Simulation summary

* gaseous Y(OH)(OiPr)2, name: hydroxodiisopropoxoyttrium: PBE0-D3(BJ)//ωB97X-D3(BJ) (remark: not checked against measurements) IE_v 8.71 eV, adiabatic IE 8.34 eV, electron affinity (vertical) 0.31 eV, adiabatic electron affinity (AEA) 0.51 eV, E(neutral) − E(anion) at the anion's equilibrium geometry 0.71 eV